Computed values

According to DFT (r2SCAN), ScTi3N4 [Pm-3m, #221] (keeping the ScIn3N4 lattice) has a density of electronic states g(E) within roughly 0.2 eV on either side of the Fermi level of 0.559 states/eV per atom.

At the DFT (PBE) level, Ba2BiPbO6 [C2/m, #12] shows a density of electronic states g(E) within roughly 0.2 eV on either side of the Fermi level of 0.114 states/eV per atom.

According to SCAN, Sn2GePb [P3m1, #156] (uniaxial strain ε = -2% along [0001]) has a density of electronic states g(E) within roughly 0.2 eV on either side of the Fermi level of 0.166 states/eV per atom, an average Fermi velocity of 3.954 10⁵ m/s and a uniaxial stress σ (positive in tension) of -1.485 GPa.

At the vdW-DF-cx level, Ga2SSe2 [P3m1] (at 3 GPa) shows a density of electronic states g(E) within roughly 0.2 eV on either side of the Fermi level of 0.250 states/eV per atom.

At the DFT (PBE) level, NiPtAsI [P3m1, #156] shows a density of electronic states g(E) within roughly 0.2 eV on either side of the Fermi level of 0.621 states/eV per atom and an average Fermi velocity of 3.387 10⁵ m/s.

According to AM05, Fe2Co2MnNi [P4/mmm, #123] (keeping the Fe2Co2PtNi lattice) has a density of electronic states g(E) within roughly 0.2 eV on either side of the Fermi level of 0.944 states/eV per atom, a spin polarization ratio near the Fermi energy of -60.68 % and a largest atomic spin magnetic moment of 3.243 μ_B.

At the r²SCAN+rVV10 level, GeMoCSn [R3m] (on the lattice of GeVCSn) shows a density of electronic states g(E) within roughly 0.2 eV on either side of the Fermi level of 0.812 states/eV per atom and an average Fermi velocity of 4.041 10⁵ m/s.

According to SCAN, platinum has a density of electronic states g(E) within roughly 0.2 eV on either side of the Fermi level of 1.619 states/eV per atom and an average Fermi velocity of 4.678 10⁵ m/s.

According to rSCAN, titanium monosilicide [Cmmm, #65] has a density of electronic states g(E) within roughly 0.2 eV on either side of the Fermi level of 0.503 states/eV per atom.

According to DFT (PBE), PdCoSi2 [P21/m, #11] (remark: doubtful: the k-mesh, or the interpolation on it, may be too coarse) has a density of electronic states g(E) within roughly 0.2 eV on either side of the Fermi level of 0.317 states/eV per atom.

According to DFT (PBE), VMo3P4 [Pmm2, #25] (uniaxial strain ε = +3% along [001]) has a density of electronic states g(E) within roughly 0.2 eV on either side of the Fermi level of 0.581 states/eV per atom, a strain energy per atom of 9.427 meV per atom and a uniaxial stress σ (positive in tension) of 6.954 GPa.

According to DFT (r2SCAN), CoNiTe2 [P-3m1, #164] has a density of electronic states g(E) within roughly 0.2 eV on either side of the Fermi level of 0.678 states/eV per atom and an average Fermi velocity of 3.578 10⁵ m/s.